Fe2SrSe6 (space group P-31m, no. 162), at 1.5 GPa by DFT-r2SCAN (remark: doubtful: it relaxed to a cell whose proportions differ from the given one's by over 8%) → density of states within about 0.2 eV of the Fermi level 0.366 states/eV per atom, spin polarisation near the Fermi level -27.48 %, largest spin moment on one atom 2.542 μB